{"compound": "α-cristobalite SiO2(101) with 4.9 single silanols per nm²", "system": "etch step (*O)2Si(OH)2 + H2O(g) + H2O(g) → (*O)Si(OH)3 + *OH + H2O(g) (H2O breaking the Si-O back bond, with a second H2O as the proton's relay; once the site has reacted with 1 H2O), 1.63 nm² cell", "method": "ωB97M-V//r2SCAN+rVV10", "remark": "not checked against measurements", "co-adsorption energy of both molecules before reaction (negative if bound) [eV]": -1.27, "energy of reaction between the separated reactants and the separated products [eV]": -0.13, "overall reaction energy at the most favorable site found, separated reactants to separated products [eV]": -0.22, "energy of reaction from the isolated reactants to the adsorbed products, without desorption [eV]": -0.73, "desorption energy of the volatile product [eV]": 0.60}
{"compound": "β-Si3N4(0001) surface with 6.0 NH2 and 6.0 NH groups per nm²", "system": "etch step (*N)2(*NH)Si(NH2) + HF(g) + NH3(g) → (*N)2(*NH)SiF + NH3(g) + NH3(g) (HF replacing NH2, with NH3 as the proton's relay), 1.50 nm² cell", "method": "r2SCAN+rVV10", "remark": "not checked against measurements", "co-adsorption energy of both molecules before reaction (negative if bound) [eV]": -1.23, "energy of reaction between the separated reactants and the separated products [eV]": -1.04}
{"compound": "H/Si(110) at a coverage of one H on every top-layer Si atom", "system": "etch step (*Si)(*SiH)2Si(OH) + H2O(g) + H2O(g) → (*SiH)2Si(OH)2 + *SiH + H2O(g) (H2O breaking the Si-Si back bond, with a second H2O as the proton's relay), 1.25 nm² cell", "method": "RPBE//r2SCAN+rVV10", "remark": "not checked against measurements", "co-adsorption energy of the two reactant molecules (negative if bound) [eV]": -0.26, "net energy change from isolated reactants to isolated products [eV]": -0.16, "ΔE_rxn from isolated reactants to adsorbed products (before desorption) [eV]": -0.33, "desorption energy E_des of the volatile product [eV]": 0.18}
{"compound": "Si0.5Ge0.5(100)(2×1) with one H per dimer atom", "system": "etch step (*Ge)2(*SiH)GeH + H2O(g) + H2O(g) → (*Ge)2(*SiH)Ge(OH) + H2(g) + H2O(g) (H2O replacing H, with a second H2O as the proton's relay), 1.22 nm² cell", "method": "RPBE//r2SCAN+rVV10", "remark": "not checked against measurements; one random arrangement of the alloy", "co-adsorption energy of both molecules before reaction (negative if bound) [eV]": 0.13, "energy of reaction between the separated reactants and the separated products [eV]": 0.11, "energy of reaction from the isolated reactants to the adsorbed products, without desorption [eV]": 0.08, "ΔE_des for both gaseous products [eV]": 0.02}
{"compound": "Ge(110):H with one H per top Ge", "system": "etch step (*Ge)GeF3 + HF(g) + NH3(g) → *GeH + GeF4(g) + NH3(g) (HF breaking the last Ge-Ge back bond, with NH3 as the proton's relay; once the site has reacted with 2 HF), 1.36 nm² cell", "method": "RPBE//r2SCAN+rVV10", "remark": "not checked against measurements", "co-adsorption energy of both molecules before reaction (negative if bound) [eV]": -0.64, "energy of reaction between the separated reactants and the separated products [eV]": -1.17, "energy of reaction from the isolated reactants to the adsorbed products, without desorption [eV]": -0.81, "ΔE_des for both gaseous products [eV]": -0.36}